First-principles data

rev-vdW-DF2 gives CH3CHCHCH2* → CH2CHCHCH2* + H* on Ir(100) a C–H distance in the transition state, breaking bond of 1.40 Å, a TS imaginary mode frequency with a frozen slab (absolute value) of 755 cm^-1, a q_ads(TS), net Bader charge of -0.01 e and a ZPE difference between transition state and initial state of -0.13 eV.
rev-vdW-DF2 predicts that the dissociation of adsorbed CH3OH into adsorbed CH2OH and H on Cl-precovered Ru(0001) (5.9 Cl atoms per nm²) (lateral cell area: 1.02 nm²) has a C–H distance in the transition state, breaking bond of 1.56 Å, a TS imaginary mode frequency with a frozen slab (absolute value) of 949 cm^-1, a q_ads(TS), net Bader charge of -0.07 e and a ZPE difference between transition state and initial state of -0.18 eV.
rev-vdW-DF2 gives the reaction MoO2(acac)2* → MoO2(CH3C(O)CC(CH3)O)(acac)* + H* on Mo(110) precovered with 14.3 Zn per nm² (1.75 nm² cell, acac: acetylacetonate) a C–H distance in the transition state, breaking bond of 1.66 Å, a TS imaginary mode frequency with a frozen slab (absolute value) of 984 cm^-1, a q_ads(TS), net Bader charge of -1.38 e and a ZPE difference between transition state and initial state of -0.22 eV.